formula & space group & functional & remark & direct contribution to the absorption coefficient at 589 nm [per μm] \\
\hline
Mn2PdCl8 & C2/m, monoclinic & r2SCAN+U+rVV10 shifted to the HSE06 gap & - & 38 \\
FrTiPo2 & C2/c & r2SCAN+rVV10 shifted to the HSE06 gap & - & 5.8 \\
Ho2SiAt2 & R-3m, rhombohedral & r2SCAN+rVV10 shifted to the HSE06 gap & 4f levels left out & 32 \\
Sc2BrCl3 & C2/m, monoclinic & r2SCAN+rVV10 shifted to the HSE06 gap & - & 15 \\
Ag2SbO4 & P4122, tetragonal & r2SCAN shifted to the HSE06 gap & - & 29 \\
RbCuFe2Br8 & C2/m, monoclinic & r2SCAN+U+rVV10 shifted to the HSE06 gap & - & 22 \\
Cu2NiO2 & C2/c & r2SCAN shifted to the HSE06 gap & - & 6.1 \\
CrP4O12 & C2/c, monoclinic & r2SCAN+U shifted to the HSE06 gap & - & 4.3 \\
Pr2PuN4 & Pbam, orthorhombic & r2SCAN shifted to the HSE06 gap & 4f levels left out & 35 \\
Yb2MgRuO6 & R-3, rhombohedral & r2SCAN shifted to the HSE06 gap & - & 0.00 \\
MoO3 & Cmcm, orthorhombic & r2SCAN+rVV10 shifted to the HSE06 gap & - & 3.0 \\
Sr2SnSe3 & Immm & r2SCAN+rVV10 shifted to the HSE06 gap & - & 32 \\
C8H5NiS3Se2 & P21 & r2SCAN+rVV10 shifted to the HSE06 gap & - & 17 \\
VSe2F5 & P-1, triclinic & r2SCAN+U+rVV10 shifted to the HSE06 gap & - & 12 \\
V4O3F9 & C2, monoclinic & r2SCAN+U shifted to the HSE06 gap & - & 5.2 \\
MnIn(BF4)2 & P-3m1, trigonal & r2SCAN+U shifted to the HSE06 gap & - & 17 \\